## amorphous mixed oxide of indium, gallium and zinc in the atomic proportions 1:4:1, Ga atom (bonded to 5 O at 1.87 to 2.04 Å), defect-free quenched configuration #5
r2SCAN with semicore states results
remark: such values missed their lab check; a learned potential made the glass
⁷¹Ga C_Q: 4.1 MHz

## monoclinic HfO₂, (Oᵢ–W_{Hf}) defect complex, charge +1, spin 1/2, about C1 symmetry, nucleus: W with 7 O at 1.87 to 2.29 Å, part of the defect, 3.72 Å from the atom with the most spin
r2SCAN on HSE06 geometries results
remark: this charge is never the stable one
atomic spin population (Voronoi partitioning): 0.000 electrons

## clean Ir(111), ordered monolayer of the thiol C2H6S (R-SH → RS* + ½ H2, R = ethyl), coverage 4.49 molecules nm⁻², 2 per surface cell
optB88-vdW on rev-vdW-DF2 geometries results
remark: not checked against measurements; noisy by about 0.05 eV
bare-substrate work function: 5.77 eV

## rutile GeO2 (space group P42/mnm), N on O's site next to N on O's site, charge +1, spin 1/2, about C1 symmetry, nucleus: O with 3 Ge at 1.87 to 1.92 Å, 2.46 Å from the atom with the most spin
PBEsol on HSE06 geometries results
remark: this charge is never the stable one
isotropic hyperfine parameter a for ¹⁷O: 1.16 MHz
A_dip(¹⁷O) (A∥ = A_iso + 2A_dip): -13.8 MHz
¹⁷O quadrupolar coupling constant CQ: 6.64 MHz
atomic spin population (Voronoi partitioning): 0.081 electrons

## rhombohedral TiBaO₃ (space group R3m), Ru_{Ti} center
HSE06 hybrid DFT results
remark: a charge may not be stable
max. stable charge state q: 4 e

## the reaction CH3CH2OH* → CH3CH2O* + H* on Mo(110) precovered with 1.7 PhEt per nm², 1.75 nm² cell, PhEt: ethylbenzene
optB88-vdW//rev-vdW-DF2 results
remark: not checked against measurements; the search may have missed a lower arrangement of the layer
ΔrE for separately adsorbed species: -1.63 eV

## wurtzite AlN alloyed with Y at 33.3% of the cation sites, (0001) film, in-plane biaxial strain +1%, a single quasi-random Al₃₂Y₁₆N₄₈ configuration, best (lowest) unconstrained path found for reversing P in 48 f.u.
r2SCAN+rVV10 results
transition-state cell volume normalized per cation site: 25.85 Å^3
(c/a)_TS: 1.547
calculated band gap Eg (at the transition state): 3.0 eV

## WSe2 (space group P63/mmc), 2H polytype, in shear on (0001) along [2-1-10], other stresses relaxed
r2SCAN+rVV10 results
gap between the layers (at 0% shear strain): 3.254 Å
gap between the layers (at 1.4% shear strain): 3.256 Å
gap between the layers (at 3.5% shear strain): 3.272 Å
gap between the layers (at 5.2% shear strain): 3.294 Å
gap between the layers (at 6.1% shear strain): 3.309 Å
gap between the layers (at 7% shear strain): 3.323 Å

## α-Al₂O₃ (space group R3̄c), (Zr_{Al}–Cl_{O}) defect complex, charge +1, spin 1/2, about C1 symmetry, nucleus: Al with 6 O at 1.80 to 1.99 Å, 3.18 Å from the atom with the most spin
PBEsol on HSE06 geometries results
²⁷Al nuclear quadrupole coupling constant (NQCC): -4.04 MHz
atomic spin population (Voronoi partitioning): 0.007 electrons

## CO adsorbed on Si-terminated MnP-type RhSi(011) (axes b < a < c) precovered with 15.2 Si per nm², 1.58 nm² cell
rev-vdW-DF2 results
remark: the surface itself rearranges
q_Bader(ads): -2.67 e
change in surface work function after adsorption: 0.17 eV
upper end of the adsorbate's harmonic vibrational spectrum: 935 cm-1

## PtSi (space group Pnma), MnP-type structure, axes b < a < c, in shear on (101) along [010], other stresses relaxed
r2SCAN meta-GGA results
remark: not checked against measurements; in r2SCAN the structure is unstable, or nearly so, even before it's strained; earlier instabilities weren't tested
γ_eng at τ_peak: 15.4 %

## single Y interstitial in H-free a-SiOC containing 9% C, +1 charge state, average over supercells
r2SCAN meta-GGA results
remark: the glass is a bond-switching model
Bader charge of Y in the initial state of the migration: 2.23 e
total magnetic moment in the initial state of migration: 0.0 μB
nearest-neighbour distance of Y in the initial state of migration: 2.12 Å
strain energy of the glass in the initial state of migration: 7.39 eV

## wet-etch step in which aqueous OH⁻ cleaves the SiC or SiCO model cluster SiF₃-CH₂CH₂SiH₃ at the Si-C bond, extra explicit waters: 3, etchant: 1 M, mechanism: associative
ωB97M-V/SMD//B3LYP-D4 results
remark: this method missed its lab check; no saddle was found, so a constrained structure stands in for it
G_rel of the Si–O bond-forming, H-transfer transition state TS1 (25 °C, zero at separated reactants): 35.6 kJ mol⁻¹

## Sc-doped polar orthorhombic ZrO₂ (Pca2₁) with Sc on 12.5% of cation sites and charge-compensating vacancies on 3.12% of O sites, coherently strained (111) film, 0% biaxial, disorder represented by one Zr₂₈Sc₄O₆₂ quasirandom cell, single ferroelectric domain, 1-axis long, 3-axis parallel to the fluorite-referenced polarization
r2SCAN meta-GGA results
remark: not checked against measurements; the polar phase is strongly distorted; functionals disagree widely
piezoelectric modulus e33: -0.38 C m⁻²

## the product complex of the gas-phase ligand exchange Ir(hfac)(CO)2 + SiH2Cl2 → IrCl(CO)2 + SiH2ClOC(CF3)(CHC(CF3)(O)), singlet; hfac: hexafluoroacetylacetonate
ωB97X-D3(BJ) results
S_rel (298 K, 1 bar, separated reactants as zero): -176.3 J/(mol K)
r_Ir–Cl (extra reactant–reactant bond): 2.40 Å
order of the additional iridium-chlorine bond between the two reacting species from Mayer analysis: 0.46
Hirshfeld partial charge summed over the first reactant's atoms: 0.09 e

## CHCHCCHCHC on the (100) surface of rhodium
r2SCAN+rVV10//rev-vdW-DF2 results
remark: the same calculation in rev-vdW-DF2 missed its lab check
reaction energy of formation from gaseous CH₄ and gaseous H₂: 5.60 eV

## molybdenum silicide Mo₃Si (space group Pm3̄n), Pt_{Mo} center
PBEsol on r2SCAN geometries results
remark: not checked against measurements
defect formation energy of dissolved Pt, chemical potentials fixed by bulk Pt and bulk Mo: 1.27 eV

## amorphous mixed oxide of indium, gallium and zinc in the atomic proportions 1:3:2, In atom (bonded to 4 O; to 5 O without the defect; 2.63 Å from the defect) at interstitial H (charge -1; as a hydroxyl; nearest metals Ga at 2.4 Å, Zn at 2.5 Å, In at 2.6 Å, Zn at 2.8 Å and Zn at 2.8 Å)
HSE06 on r2SCAN geometries results
remark: such values missed their lab check, which had only other elements; a learned potential made the glass; metals trap two of the electrons, and in HSE06 such forms are almost never as stable as charge +1
¹¹⁵In NQCC (C_Q): -274 MHz

## Si(111), with one CH3 on each top Si atom, etch step (*Si)3Si(CH3) + HF(g) + HF(g) → (*Si)3SiF + CH4(g) + HF(g) (HF replacing CH3, with a second HF as the proton's relay), 1.15 nm² cell
r2SCAN+rVV10 results
ν_imag(TS) (lower bound): 822 cm-1

## bare WC(0001), ending in W, ordered monolayer of the carboxylic acid C13H26O2 (R-COOH → RCOO* + ½ H2, R = dodecyl)
r2SCAN+rVV10 on rev-vdW-DF2 geometries results
remark: not checked against measurements; a small difference, which magnifies errors; at one density or more, a carboxylate has bent over, and binds through its carbon too
ΔE per added molecule (3.90 → 4.55 molecules/nm², ΔE < 0 favorable): -3.7 eV
ΔE per added molecule (4.55 → 5.47 molecules/nm², ΔE < 0 favorable): -3.8 eV

## an intermediate of the gas-phase ligand exchange BBr3 + AlI3 → BBr2I + AlBrI2, singlet, with both the old and the new bonds
PW6B95-D3(BJ)//ωB97X-D3(BJ) results
remark: not checked against measurements
ΔH_298 with respect to the isolated reactants: -27.4 kJ mol⁻¹

## gaseous AsMe2(OiPr), name: isopropoxydimethylarsine
binary-encounter-Bethe (BEB) theory on Hartree-Fock orbitals with an ωB97M-V threshold results
remark: not checked against measurements
total cross section for ionization by electron impact at 70 eV: 18.8 Å²
total cross section for ionization by electron impact at 100 eV: 18.3 Å²
total cross section for ionization by electron impact at 200 eV: 14.5 Å²
total cross section for ionization by electron impact at 500 eV: 8.50 Å²
total cross section for ionization by electron impact at 1000 eV: 5.14 Å²

## amorphous indium zinc oxide with an atomic In:Zn ratio of 1:3, O atom (neighbours Zn at 2.00 Å (which has 4 O), Zn at 2.00 Å (4 O), Zn at 2.09 Å (4 O), In at 2.16 Å (5 O); 3.21 Å from the defect) at an O vacancy (charge 0; the missing O was bonded to 2 In and 2 Zn; nearest metals In at 1.5 Å, In at 2.0 Å, Zn at 2.5 Å, Zn at 2.9 Å and Zn at 3.0 Å)
r2SCAN meta-GGA results
remark: not checked against measurements; a learned potential made the glass; includes a lasting rearrangement of the glass; with the core hole its sign may differ
initial-state chemical shift of the O 1s binding energy from its mean in the defect-free film: 0.92 eV
O 1s binding energy shift without final-state effects, relative to the same atom in the absence of the defect: 0.44 eV

## borophosphosilicate glass (BPSG) with 3 B and 2 P atoms per 14 Si atoms (Si₂₈B₆P₄O₇₅ cell), reaction B-O + HBr → B-Br + H-O of one molecule with one B-O bond, single site picked for low TS energy, d(B–O) = 1.38 Å, attacked B coordination 3 O, leaving O coordination 1 B + 1 Si, ∠B–O–Si = 127°
r2SCAN+rVV10 results
remark: the glass is a bond-switching model
zero-point correction ΔE_ZPE for the intact molecule adjacent to the bond before reaction (vs. isolated molecule and pristine glass): 0.05 eV
ZPE of the transition state minus that of the free gas and the empty glass: 0.04 eV
ZPE-corrected minus uncorrected reaction energy (both measured from the free gas and the empty glass): 0.12 eV